First-principles data

r²SCAN gives NaFe$_{2}$Al$_{3}$O$_{9}$ (space group P$\bar{3}$) (species: Fe) an energy released on reaction with solid Fe of 3.43 eV per Fe atom and a weight gain in the first step of iron uptake of 11.6 %. GGA-PBE predicts that Cs$_{4}$Pb$_{4}$Sn$_{5}$ (space group I4mm) has an E$_{form}$ of -0.23 eV/atom.